Simulation summary

Formula & Case & Method & Remark & Result \\
\hline
ZrCu5/6H-SiC(000-1) & - & r2SCAN with HSE06 band edges & this method failed its lab check & electron Schottky barrier 1.67 eV; hole Schottky barrier 1.24 eV \\
AlInP2(001) [zincblende (100)] covered by YP(100) & - & r2SCAN+rVV10 with HSE06 band edges & this method failed a lab check: a barrier's change between two metals on one substrate & electron Schottky barrier 1.70 eV; hole Schottky barrier 0.49 eV \\
AlSb(110) covered by Cu3Sn(100) & - & r2SCAN+rVV10 with HSE06 band edges & this method failed a lab check: a barrier's change between two metals on one substrate & electron Schottky barrier 0.87 eV; hole Schottky barrier 0.68 eV \\
VSb2/H-terminated diamond(110) & - & r2SCAN with HSE06 band edges & this method failed its lab check & electron Schottky barrier 4.94 eV; hole Schottky barrier 0.35 eV \\
LaSn3 on AlSb(001) & - & r2SCAN with HSE06 band edges & this method failed its lab check & electron Schottky barrier 0.75 eV; hole Schottky barrier 0.82 eV \\
CdZnTe2(100) [zincblende (110)] covered by TaIrTe4(001) & - & r2SCAN+rVV10 with HSE06 band edges & this method failed a lab check: a barrier's change between two metals on one substrate & electron Schottky barrier 1.01 eV; hole Schottky barrier 0.52 eV \\
C49-TiSi2(021)/Si(110) contact & - & DFT-HSE06 & an idealized interface; the same calculation in r2SCAN failed its lab check & electron Schottky barrier height 0.56 eV; valence-band Schottky barrier 0.59 eV \\
LaCo5/GaN(0001) & - & r2SCAN with HSE06 band edges & this method failed its lab check & electron Schottky barrier 0.29 eV; hole Schottky barrier 2.86 eV \\
ZnGa2O4(100) covered by ScPd3(100) & - & r2SCAN+rVV10 with HSE06 band edges & this method failed a lab check: a barrier's change between two metals on one substrate & electron Schottky barrier 1.17 eV; hole Schottky barrier 3.25 eV \\
NiSb2 on AlN(000-1) & - & r2SCAN with HSE06 band edges & this method failed its lab check & electron Schottky barrier 3.15 eV; hole Schottky barrier 2.46 eV \\
ErSi on AlGaN2(10-10) & - & r2SCAN with HSE06 band edges & this method failed its lab check; 4f levels left out & electron Schottky barrier 2.01 eV; hole Schottky barrier 2.17 eV \\
Pm-3m MgPd(110) on F-43m SiC(110) & - & r2SCAN+rVV10 with HSE06 band edges & this method failed a lab check: a barrier's change between two metals on one substrate & electron Schottky barrier 0.22 eV; hole Schottky barrier 2.01 eV \\
TaCr2/SiGe(110) & - & r2SCAN with HSE06 band edges & this method failed its lab check & electron Schottky barrier 0.80 eV; hole Schottky barrier 0.23 eV \\
Pt7Cu/Ga2AsP(110) & - & r2SCAN with HSE06 band edges & this method failed its lab check & electron Schottky barrier 0.95 eV; hole Schottky barrier 0.86 eV \\
BeO(10-10) covered by ScS(100) & - & r2SCAN+rVV10 with HSE06 band edges & this method failed a lab check: a barrier's change between two metals on one substrate & electron Schottky barrier 3.89 eV; hole Schottky barrier 5.71 eV \\
Ir(111)/Si2N2O(110) (sinoite type) interface & - & r2SCAN+rVV10 with HSE06 band edges & - & electron Schottky barrier 4.49 eV \\
TiN/SiGe(001) & - & r2SCAN with HSE06 band edges & this method failed its lab check & electron Schottky barrier 1.01 eV; hole Schottky barrier 0.03 eV \\
Pmmn Cu3Al(001) on I-42d ZnSiAs2(110) & - & r2SCAN+rVV10 with HSE06 band edges & this method failed a lab check: a barrier's change between two metals on one substrate & electron Schottky barrier 0.97 eV; hole Schottky barrier 0.73 eV \\
Pb(111)/HfSe2 monolayer & - & r2SCAN+rVV10 with HSE06 band edges & this method failed a lab check: a barrier's change between two contacts, against spectra & electron Schottky barrier 0.20 eV; hole Schottky barrier 0.936 eV \\
Ir/ZnSe(110) & - & r2SCAN with HSE06 band edges & this method failed a lab check: a barrier's change between two contacts on one III–V crystal; this method failed a lab check: a barrier's change between two nitrides or other such compounds on Si or Ge & electron Schottky barrier 0.74 eV; hole Schottky barrier 1.56 eV \\
Zr3Au/GaN(0001) & - & r2SCAN with HSE06 band edges & this method failed its lab check & electron Schottky barrier 1.67 eV; hole Schottky barrier 1.48 eV \\
MgCN2(01-12) covered by NbC(100) & - & r2SCAN+rVV10 with HSE06 band edges & this method failed a lab check: a barrier's change between two metals on one substrate & electron Schottky barrier 2.00 eV; hole Schottky barrier 3.02 eV \\
ScRh on Ge(110) & - & r2SCAN with HSE06 band edges & this method failed its lab check & electron Schottky barrier 0.35 eV; hole Schottky barrier 0.30 eV \\
O_As at the Pd(001)/GaAs(001) interface & 1.56·10¹⁴ at./cm² & DFT-r2SCAN & an idealized interface; this method failed its lab check on Si and Ge & electron Schottky barrier height 0.33 eV; valence-band Schottky barrier 0.63 eV \\
La2O2Se(0001) covered by Nb(111) & - & r2SCAN+rVV10 with HSE06 band edges & this method failed a lab check: a barrier's change between two metals on one substrate & electron Schottky barrier 0.85 eV; hole Schottky barrier 2.41 eV \\
Lu3Si5/Si(001), with Cl segregation & - & r2SCAN with HSE06 band edges & this method failed its lab check & electron Schottky barrier 0.01 eV; hole Schottky barrier 1.10 eV \\
RhF3(01-12) covered by LiTl(110) & - & r2SCAN+rVV10 with HSE06 band edges & this method failed a lab check: a barrier's change between two metals on one substrate & electron Schottky barrier 1.37 eV; hole Schottky barrier 1.83 eV \\
TaNi3/InAs(001) & - & r2SCAN with HSE06 band edges & this method failed its lab check & electron Schottky barrier -0.38 eV; hole Schottky barrier 0.63 eV \\
Ni2Si/AlP(110) & - & r2SCAN with HSE06 band edges & this method failed a lab check: a barrier's change between two contacts on one III–V crystal; this method failed a lab check: a barrier's change between two nitrides or other such compounds on Si or Ge & electron Schottky barrier 0.56 eV; hole Schottky barrier 1.69 eV \\
BiFeO3(11-20) covered by Co2FeAl(110) & - & r2SCAN+rVV10 with HSE06 band edges & this method failed a lab check: a barrier's change between two metals on one substrate & electron Schottky barrier 1.15 eV; hole Schottky barrier 2.23 eV \\
YAu/3C-SiC(001) & - & r2SCAN with HSE06 band edges & this method failed its lab check & electron Schottky barrier 0.48 eV; hole Schottky barrier 1.74 eV \\
La3S4 on 3C-SiC(001) & - & r2SCAN with HSE06 band edges & this method failed its lab check & electron Schottky barrier 0.38 eV; hole Schottky barrier 1.84 eV \\